Calculated properties

* reaction Ru(chd)(CO)3* → Ru(chd)(CO)2* + CO* on Ru(0001) precovered with 3.8 NH per nm², 1.59 nm² cell, chd: 1,3-cyclohexadiene: harmonic transition-state theory on optB88-vdW//rev-vdW-DF2 (remark: the same calculation in rev-vdW-DF2 missed its lab check on clean surfaces' barriers; may be too fast, as any rise to the separated fragments isn't counted) log10 of the rate constant of the forward reaction in s⁻¹ at 200 °C 12.5, log10 of the rate constant of the forward reaction in s⁻¹ at 300 °C 12.6, log10 of the rate constant of the forward reaction in s⁻¹ at 400 °C 12.6, log10(reaction probability per collision from the gas) at 300 °C, site blocking by the layer ignored 0.0
* NH3* → NH2* + H* on Mo(110) precovered with 8.9 Cl/nm², simulation cell of 1.12 nm² in the surface plane: harmonic transition-state theory on r2SCAN+rVV10//rev-vdW-DF2 (remark: the same calculation in rev-vdW-DF2 missed its lab check on clean surfaces' barriers; the layer rearranges into a higher form than its reference, and a lower one may exist; the barrier may be too high, as the path starts above the reactants' lowest state) log10 of the rate constant of the forward reaction in s⁻¹ at 200 °C 2.0, log10 of the rate constant of the forward reaction in s⁻¹ at 300 °C 3.8, log10 of the rate constant of the forward reaction in s⁻¹ at 400 °C 5.1, log10 kb (s⁻¹ per site, unit coverages) at 300 °C 3.6